* GeO2 in non-crystalline form, reaction Ge-O + NH3 → Ge-NH2 + H-O of one molecule with one Ge-O bond, lowest located in a site search for this bond type: r2SCAN on r2SCAN+rVV10 geometries (remark: barely checked against measurements; a learned potential made the glass; probably about 0.2 eV too low, to judge by coupled cluster on molecules; not counting bonds whose product is barely a minimum) transition-state energy (relative to the free gas and the empty glass) 0.14 eV
* CoSi2 (Fm-3m), Fe_i migration: DFT-r2SCAN Bader charge of Fe (in the lowest state) -0.09 e, magnetic moment of Fe (in the lowest state) 0 μB, relaxation volume (in the lowest state) 2.6 Å³, shortest Fe-Si distance (in the lowest state) 2.39 Å, shortest Fe-Co distance (in the lowest state) 2.60 Å
* reaction HI* → H* + I* on Ru(0001) precovered with 1.3 cod per nm², 1.59 nm² cell, cod: 1,5-cyclooctadiene: harmonic transition-state theory on RPBE//rev-vdW-DF2 (remark: the saddle is mainly another motion than the bond's breaking) log10 of the forward rate constant in s⁻¹ (200 °C) 12.5, log10 of the forward rate constant in s⁻¹ (300 °C) 12.7, log10 of the forward rate constant in s⁻¹ (400 °C) 12.8, log10 of the backward rate constant in s⁻¹ (300 °C, per site at unit coverages) -6.4
* the reaction Zr(MeCp)(CH3)* → Zr(MeCp)* + CH3* on Si-terminated ZrSi2(021) (axes c < a < b): RPBE//rev-vdW-DF2 (remark: this method puts whole depositions too far uphill) reaction energy (each species adsorbed separately) -1.24 eV
* amorphous InZnO_x (In/Zn = 2/1), O atom (neighbours Zn at 1.92 Å (which has 4 O), In at 2.07 Å (6 O), In at 2.09 Å (5 O)), sample 4, generated by quenching, no defect introduced: HSE06 ΔSCF on r2SCAN geometries (remark: not checked against measurements; a learned potential made the glass) core-level O 1s binding-energy shift (relative to its element's mean in the defect-free film) -0.60 eV
* monoclinic HfO2, Lu-on-Hf substitution complexed with a W-on-Hf substitution, charge-state-specific ground-state geometry: DD-r2SCAN (remark: not checked against measurements) relaxation volume (charge -1, Fermi level at the valence band top) 3.7 Å³, relaxation volume (charge -1, Fermi level at the conduction band bottom) 2.5 Å³
* the reaction RuCp2* → Ru(Cp)* + (Cp)* on Al-terminated RuAl(100) precovered with 22.3 Ru per nm², 1.61 nm² cell: r2SCAN+rVV10//rev-vdW-DF2 (remark: the same calculation in rev-vdW-DF2 missed its lab check on clean surfaces' barriers; may include the slab's own magnetism; an adsorbate's ring lies on the surface, and has nearly left its metal; it may split as it lands; the program warned about an electronic state; the search may have missed a lower arrangement of the layer) activation barrier from the adsorbed reactant 0.11 eV
* low-cristobalite SiO2(101) (single-silanol coverage: 4.9 nm⁻²), band of the Si-O stretch of O bonded to Hf and Si (mixed with the Hf-O stretch of O bonded to Hf and Si; one mode per cell) at the reacting site before the step O-HfBr3* + H2O → O-HfBr2(OH)* + HBr (earlier: HfBr4 binds at O-H and loses Br as HBr), simulation cell of 1.6 nm²: rev-vdW-DF2 (remark: not checked against measurements) infrared intensity (per cell, field normal to the surface) 380 km/mol
* SiCl2 adsorbed on the Si-terminated HfSi(210) surface (b < c < a): rev-vdW-DF2 (remark: this method missed its lab check) adsorption energy (negative if bound) -2.66 eV, formation energy (against HCl(g), SiH4(g) and H2(g)) -2.86 eV
* SiHCl3* → SiHCl2* + Cl* on Si-terminated tetragonal MoSi2(112) with 16.9 preadsorbed Si atoms/nm², A = 1.24 nm²: rev-vdW-DF2 (remark: this method missed its lab check on clean surfaces' barriers; the surface itself rearranges; the layer rearranges into a lower form than its reference; the layer has a lower arrangement that the search missed; counts from the reactant's rearranged layer; the top may be too high, as its layer is in a higher form than the reactant's) activation barrier from the adsorbed reactant 0.58 eV
* am-In2O3, O atom (bonded to 3 In; 3.27 Å from the defect) (the higher in coupling of 2 such) at interstitial H (charge -1; as a hydroxyl; nearest metals In at 2.7 Å, In at 2.8 Å, In at 2.9 Å, In at 3.2 Å and In at 3.7 Å): LAK on r2SCAN geometries (remark: such values missed their lab check; a learned potential made the glass; metals trap two of the electrons, and in HSE06 such forms are almost never as stable as charge +1) quadrupole coupling C_Q of ¹⁷O 5.80 MHz
* H interstitial in an amorphous In-Sn mixed oxide (In:Sn = 5:1 by moles of metal), q = -1, d(H–In) = 1.84 Å, 1.84 Å, d_min(H···O) = 2.45 Å: DFT-r2SCAN (remark: a learned potential made the glass; this method's wavenumbers just missed their lab check) highest harmonic wavenumber of H 1758 cm-1, Bader charge of H -0.42 e
* amorphous mixed oxide of indium, gallium and zinc in the atomic proportions 2:3:1, Zn atom (bonded to 5 O at 1.88 to 2.50 Å), sample 4, generated by quenching, no defect introduced: HSE06 on r2SCAN geometries (remark: such values missed their lab check; a learned potential made the glass) quadrupole coupling C_Q of ⁶⁷Zn -24.2 MHz
* zinc-blende InP (F-43m), Li on In's site, charge -2: HSE06 (partly with r2SCAN force constants) + T-matrix (remark: not checked against measurements; the defect's scattering is probably a little low; a charged defect's resonance can depend on the cell's size; the change in the bonds probably reaches beyond the atoms calculated) lowest resonant phonon-scattering frequency (sharp or broad, from the scattering phase shifts) 3.1 THz
* bare (0001)-oriented slab of hexagonal La2O3, C atom (in CHO2; bonded to H and 2 O) of reacted HCOOH (split into CHO2 (on La) and H (on O)), at a coverage of 0.83/nm²: r2SCAN on r2SCAN+rVV10 geometries (remark: other products may be lower; a little less sure, as it converged slowly) Bader charge of C (with the core hole, counting its charge) 0.48 e, adsorbate's gain of Bader electrons with the core hole (which overstates the charge transfer) 0.22
* CH3CH(a) → CH3C(a) + H(a) on the Al-terminated (10-11) face of Ni2Al3: harmonic transition-state theory on rev-vdW-DF2 (remark: this method missed its lab check on barriers) log10 of the forward rate constant in s⁻¹ (200 °C) 0.2, log10 of the forward rate constant in s⁻¹ (300 °C) 2.5, log10 of the forward rate constant in s⁻¹ (400 °C) 4.2, log10 of the backward rate constant in s⁻¹ (300 °C, per site at unit coverages) -2.7
* zinc-blende SiGe (F-43m), Ga on Si's site next to a vacancy of Si, an ordered alloy, charge 0, spin 1/2, about C1 symmetry, nucleus: Si with 4 Ge at 2.38 to 2.40 Å, 2.4 Å from the atom with the most spin: DFT-HSE06 (remark: the isotropic part lacks core polarization) isotropic ²⁹Si hyperfine coupling a -7.43 MHz, axial ²⁹Si hyperfine coupling b (A∥ = a + 2b) -4.41 MHz
* gaseous Ir(O)H2, name: dihydridooxoiridium: binary-encounter-Bethe (BEB) theory on G0W0 levels//ωB97X-D3(BJ) (remark: not checked against measurements) total electron-impact ionization cross section at 70 eV 8.56 Å², total electron-impact ionization cross section at 100 eV 8.46 Å², total electron-impact ionization cross section at 200 eV 6.94 Å², total electron-impact ionization cross section at 500 eV 4.21 Å², total electron-impact ionization cross section at 1000 eV 2.58 Å²
* m-ZrO2, Nb-on-Zr substitution complexed with an O vacancy, charge -1, spin 1, on the O site with 4 Zr at a mean 2.21 Å, about C1 symmetry, nucleus: Nb with 6 O at 2.12 to 2.27 Å, part of the defect and with the most spin: r2SCAN on HSE06 geometries net spin on the atom (in its Voronoi cell) 1.392 electrons
* zinc-blende ZnS, Ti-on-Zn substitution, charge-state-specific ground-state geometry: DFT-HSE06 (remark: not checked against measurements) isotropic principal value of the elastic dipole (positive if it expands the crystal) (charge +2, Fermi level at the valence band top) 6.2 eV
* gaseous Ta(SH)5, name: pentakis(sulfanyl)tantalum: binary-encounter-Bethe (BEB) theory on G0W0 levels//ωB97X-D3(BJ) (remark: not checked against measurements) total electron-impact ionization cross section at 10 eV 0.118 Å², total electron-impact ionization cross section at 12 eV 2.03 Å², total electron-impact ionization cross section at 15 eV 6.30 Å², total electron-impact ionization cross section at 20 eV 13.0 Å², total electron-impact ionization cross section at 30 eV 21.2 Å², total electron-impact ionization cross section at 50 eV 26.2 Å²
* zinc-blende BP (F-43m), La on B's site, charge +1, 1 unpaired electron, La relaxed off the site, no free-carrier scattering, 1e20 defects/cm³: PBEsol (partly with r2SCAN force constants) + T-matrix and Boltzmann transport (remark: the same calculation in r2SCAN missed its lab check on dopants that give free carriers; leaves out scattering by the defect's spin or reorientation; rough, as its electronic state depends on the k-points; sensitive to a small gap between the defect's levels) mean phonon-defect scattering rate (1.5 THz) 12 ns⁻¹, mean phonon-defect scattering rate (2 THz) 47 ns⁻¹, mean phonon-defect scattering rate (3 THz) 260 ns⁻¹, mean phonon-defect scattering rate (4 THz) 56 ns⁻¹, mean phonon-defect scattering rate (6 THz) 140 ns⁻¹, mean phonon-defect scattering rate (8 THz) 160 ns⁻¹
* N_O with added H near the a-SiO2/a-InGaZnO4 interface, 1.3 angstroms inside the SiO2 (amorphous) from interface 1: HISS (remark: one site in one model; the passivant doesn't stay bonded at the defect; not checked against measurements) binding energy (positive if bound) relative to a free H atom (charge +1 before and after) 4.73 eV, binding energy (positive if bound) relative to a free H atom (Fermi level at the VBM of amorphous InGaZnO4) 4.73 eV
* NF3/Si(111):CH3, with each top-layer Si bonded to a single CH3, not dissociated, surface concentration 0.87E14 cm-2: r2SCAN+rVV10 deformation energy of the surface 0.00 eV, deformation energy of the adsorbate 0.00 eV, interaction energy of the deformed adsorbate and surface -0.15 eV, nonlocal dispersion term of the adsorption energy -0.10 eV, zero-point energy change on adsorption 0.01 eV, highest harmonic wavenumber of the adsorbate 1043 cm-1